Calculations on S on As's site next to a vacancy of Ga in zinc-blende GaAs (F-43m) (charge 0, spin 1, about Cs symmetry, nucleus: As with 4 Ga at 2.45 to 2.47 Å, 4.07 Å from the atom with the most spin, mean of 2 alike) with HSE (remark: the ground state is unsure) yield a quadrupole coupling eQVzz/h of ⁷⁵As of 10.1 MHz, a field-gradient asymmetry η of 0.81, a net spin on the atom (in its Voronoi cell) of 0.039 electrons, a net s spin on the atom (in its PAW sphere) of 0.001 electrons and a net p spin on the atom (in its PAW sphere) of 0.023 electrons.